double perovskite Ba2MgWO6 [Fm-3m] by GGA-PBE → ε_inf 4.52